BaSr₂MgSi₂O₈ [P3̄m1, no. 164] / G0W0 with the Bethe-Salpeter equation (from r²SCAN) (remark: estimated for the indirect exciton, with the direct one at 7.43 eV) / theoretical G0W0+BSE optical gap: 7.24 eV
rhombohedral Ni₃C / r²SCAN / ρ: 8.15 g/cm³ / E_hull (compound itself excluded from the hull): 76 meV atom⁻¹ / cohesion energy: 5.32 eV per atom / density of states at the Fermi energy: 0.67 per eV per atom; vs measured: Ni3C (trigonal, R-3c): density 7.957 g/cm³
Ac₂Ge₂Te [R3̄m, no. 166] / r²SCAN+rVV10 / rigidity modulus: 24 GPa / Young's modulus: 63 GPa
magnesium tin nitride Mg₂SnN [P6₃/mmc, no. 194] / r²SCAN / ρ: 4.46 g/cm³ / E_hull (compound itself excluded from the hull): 58 meV atom⁻¹ / cohesion energy: 3.43 eV per atom / density of states at the Fermi energy: 0.24 per eV per atom
silver iron aluminum telluride AgFe₂AlTe₄ [I4̄2m, no. 121] / HSE / theoretical smallest valence-to-conduction band separation at the same k-point: 2.26 eV
RuB [P-6m2] / r²SCAN / ρ: 9.24 g/cm³ / E_hull (compound itself excluded from the hull): -58 meV atom⁻¹ / cohesion energy: 6.60 eV per atom / density of states at the Fermi energy: 0.25 per eV per atom
Li2InBi [Fm-3m] / r²SCAN+rVV10 / theoretical Eg: 0.00 eV
zinc indium tin phosphide ZnIn₂SnP₄ [I4̄2m, no. 121] / DD-RSH-CAM with spin-orbit coupling / theoretical Eg^dir − Eg (DD-RSH-CAM): 0.00 eV